Simulation summary

| crystal | system | functional | remark | net number of Ir atoms deposited per unit area per cycle at 300 °C [atoms/nm²] |
|---|---|---|---|---|
| three-step thermal ALD of iridium on the Ir(111) surface with an Ir(hfacac)(CO)2–O2–NH3 pulse sequence | doses: 10 Pa for 2 s then 100 Pa for 10 s then 100 Pa for 10 s, with 5 s purges, hfac: hexafluoroacetylacetonate | a mean-field microkinetic model on rev-vdW-DF2 (worse than guessing on published processes) | this model missed its lab check; the model has no sink for the precursor's carbon, so any that stays limits growth; self-limited growth | 3.4 |